(111) superlattice composed of the perovskites SrTiO3 and BaTiO3, 1:1 cation layers per repeat, no external stress; HSE06 on r2SCAN+rVV10 geometries (remark: not checked against measurements); E_form from 0.5 perovskite-type SrTiO3 and 0.5 perovskite-type BaTiO3: 45.2 meV per formula unit